Computed values

Ni4BC (P-6m2), 1 + 1 superlattice by v2-sregTM → density of states N(E) averaged over approximately EF ± 0.4 eV 0.504 states/eV per atom
Mo₃WS₄Se₄ (Pm) by MACE-MPA-0+D3(BJ) (machine-learned potential) → volume per atom 19.1 Å3/atom
HfV3 (P4/nmm) by DFT (PBEsol) → ΔEf 0.07 eV per atom
ZnSnO₃ (zinc tin oxide), two-dimensional (2D) nanosheet, parallel-stacked bilayer, O on top of Zn by BEEF-vdW → binding energy per unit area between the two layers 0.246 J/m2
TaMnO₂F₄ (P4/mmm), 2:2 superlattice by r2SCAN meta-GGA (remark: not the ground state) → net spin moment 0.46 μ_B/atom
ZrCuSiAs-type LaZnAsO by HSE06 hybrid DFT → onset of the high-absorption region (α ≥ 10/μm) 3.068 eV, reflectance at 589 nm 27.84 %, n(589 nm) 3.234, extinction coefficient k at 589 nm 0.003, n(193 nm) 1.643, extinction coefficient k at 193 nm 2.064
CrWB₈ (chromium tungsten boride) (P2/m), 1:1 superlattice by r2SCAN meta-GGA → average distance between Cr and its 12 nearest neighbours 2.192 Å, average distance between W and its 12 nearest neighbours 2.264 Å
RuWCo₂ intermetallic (Pmm2), 1:1 superlattice by MS-PBEl → density of states N(E) averaged over approximately EF ± 0.4 eV 0.804 states/eV per atom, spin polarization ratio near the Fermi energy 7.11 %, largest local spin magnetic moment μ_spin 0.932 μB
Nb₂Co₃Ge (niobium cobalt germanide) (P6₃/mmc) by r2SCAN meta-GGA → theoretical band gap 0.00 eV
CoAgPtNiAl₄ (Pmmm), 1:1 superlattice by DFT (PBEsol) → volume per atom 13.2 Å3/atom
La2Rh2Pd2BiSbAs2 (P4mm), 1 + 1 superlattice by DFT (PBEsol) → density of states N(E) averaged over approximately EF ± 0.4 eV 0.444 states/eV per atom
Ag5Sn (Cmmm) by DFT (PBEsol) → volume per atom 17.6 Å3/atom